Computed values

At the r2SCAN+rVV10 level, the reaction O-H* + Hf(MeCp)2Me(OMe) → O-Hf(MeCp)2Me* + MeOH (Hf(MeCp)2Me(OMe) = methoxo(methyl)bis(methylcyclopentadienyl)hafnium) at a full inhibitor layer of (dimethylamino)trimethylsilane (bound by SiMe3(NMe2) + H* → SiC3H9* + C2H7N; 2.8 per nm²) on amorphous SiO2 with 4.1 OH per nm² (1.45 nm² cell) (remark: one patch of a glass that a learned potential made; the slab has a lower form) shows a shorter of the two reacting H-O distances at the TS of 1.00 angstrom, a longer of the two H-O distances involved in the reaction at the transition state of 1.90 angstrom, a shorter of the two reacting Hf-O distances at the TS of 2.15 angstrom and a longer of the two Hf-O distances involved in the reaction at the transition state of 2.95 angstrom.